First-principles data

1. CePtSi2 (Cmcm), (001) surface, 8.5 Å film: GGA-PBE E_vac − E_F 3.95 eV
2. CrFeTe2 (P-3m1), (11-20) surface, 6.0 Å film: RPBE E_vac − E_F 4.22 eV
3. α-titanium(III) oxide, (0001) slab, thickness t = 9.3 Å: WC E_vac − E_F 2.56 eV; vs expt.: Ti2O3 (R-3c): work function = 3.9 eV (single crystal, (10-12) face, UHV cleaved)
4. Mn2P2S3Te3 (Cm), sheet, 1 layer: rev-vdW-DF2 (remark: doubtful) E_vac − E_F 5.10 eV